First-principles data

interstitial B at the Σ7 (321)[-111] symmetric tilt grain boundary in CsCl-type RuAl, 1.0 solute atoms per nm²
functional: r2SCAN
minimum B–Al separation: 2.14 Å
minimum B–Ru separation: 2.14 Å
Q<sub>Bader</sub> of solute B: -0.90 e
dilation normal to the GB plane relative to the clean GB: 0.08 Å